DFT results

With r2SCAN+rVV10, we obtain for K2LaPaTe4 [No. 10] an electrons per atom (filled shells, Pa 5f) of 1.9, a band centre from the Fermi level (filled shells, Pa 5f) of -0.69 eV, an electrons per atom (filled shells, Te 5s) of 1.7, a band centre from the Fermi level (filled shells, Te 5s) of -11.56 eV, an electrons per atom (filled shells, Te 5p) of 4.7 and a band centre from the Fermi level (filled shells, Te 5p) of -3.18 eV.